Simulation summary

compound & space group & system & theory & remark & result \\
\hline
Sr2MoO5 & I4mm, #107 & - & DFT (r2SCAN) & - & hole effective mass (harmonic mean over directions) 3.837 m₀ \\
beta-V2O5 & - & biaxial ε_∥ = +1%, (001) plane & rev-vdW-DF2 & - & hole effective mass (harmonic mean over directions) 2.358 m₀; E_strain 1.660 meV per atom; mean biaxial stress (tension positive) 2.469 GPa \\
K2NaLiPbO4 & Cm, #8 & - & HLE16 & doubtful & hole effective mass (harmonic mean over directions) 5.403 m₀ \\
AgAlGeS4 & I-4, #82 & - & DFT (PBEsol) & - & hole effective mass (harmonic mean over directions) 1.215 m₀; median of the optical transition energies 5.492 eV \\